First-principles data

At the DFT-r2SCAN level, SrScZn17 in R3m shows a permittivity at 633 nm (ε1) of -0.17 and a permittivity at 633 nm (ε2) of 29.

At the DFT-r2SCAN level, CaRh2B2 in Fddd shows a permittivity at 633 nm (ε1) of 10 and a permittivity at 633 nm (ε2) of 18.

At the DFT-r2SCAN level, Zr3ON in R-3 shows a permittivity at 633 nm (ε1) of 0.47 and a permittivity at 633 nm (ε2) of 16.

At the DFT-r2SCAN level, HfVCr in Imma shows a permittivity at 633 nm (ε1) of -7.4 and a permittivity at 633 nm (ε2) of 34.

At the DFT-r2SCAN level, Pt2AuZn6 in C2/m shows a permittivity at 633 nm (ε1) of -9.6 and a permittivity at 633 nm (ε2) of 17.

According to DFT-r2SCAN, ScZr2Si2 in P4/mbm has a permittivity at 633 nm (ε1) of 7.6 and a permittivity at 633 nm (ε2) of 21.

At the DFT-r2SCAN level, Ag4Au4In in I4/mmm shows a permittivity at 633 nm (ε1) of -16 and a permittivity at 633 nm (ε2) of 5.0.

According to DFT-r2SCAN, Ta4WC5 in R-3m has a permittivity at 633 nm (ε1) of -12 and a permittivity at 633 nm (ε2) of 11.

At the DFT-r2SCAN level, MgCu2Au in Pmmn shows a permittivity at 633 nm (ε1) of -16 and a permittivity at 633 nm (ε2) of 10.

At the DFT-r2SCAN level, Sc8Te in I4/mmm shows a permittivity at 633 nm (ε1) of -2.6 and a permittivity at 633 nm (ε2) of 14.

At the DFT-r2SCAN level, RhNb3S6 in P6_322 shows a permittivity at 633 nm (ε1) of 6.9 and a permittivity at 633 nm (ε2) of 9.8.

At the DFT-r2SCAN level, ZrTiCo2 in P4/mmm shows a permittivity at 633 nm (ε1) of 9.8 and a permittivity at 633 nm (ε2) of 20.

According to DFT-r2SCAN, Mg3Pd2AuIn3 in P-62m has a permittivity at 633 nm (ε1) of -14 and a permittivity at 633 nm (ε2) of 22.

At the DFT-r2SCAN level, Mn4NiIrAl2 in P-4m2 shows a permittivity at 633 nm (ε1) of 3.9 and a permittivity at 633 nm (ε2) of 18.

At the DFT-r2SCAN level, BaIn6 in Cmcm shows a permittivity at 633 nm (ε1) of -8.6 and a permittivity at 633 nm (ε2) of 31.

According to DFT-r2SCAN, CoNiPt2 in Cmmm has a permittivity at 633 nm (ε1) of -10 and a permittivity at 633 nm (ε2) of 26.